Computed values

Task: estimate the optB86b-vdW result for the (10-10) surface of SrSiV2O8 in P-3 (9.2 Å film).
Answer: VBM depth below vacuum 8.50 eV

Q: What does DFT-r2SCAN give for the (010) surface of InAl4As3Sb2 in Imm2 (8.4 Å film)?
A: The CBM depth below vacuum is 4.06 eV.